Calculated properties

Task: estimate the PBEsol on HSE06 geometries result for a defect pair of interstitial fluorine and fluorine on the oxygen site (F_i–F_O) in monoclinic ZrO2 (charge -1, spin 1/2, on the O site with 3 Zr at a mean 2.09 Å, about C1 symmetry, nucleus: Zr with 6 O at 2.03 to 2.30 Å and 1 F at 2.34 Å, 3.42 Å from the atom with the most spin) (remark: not checked against measurements).
Answer: quadrupole interaction constant eQV_zz/h for zirconium-91 -41.0 MHz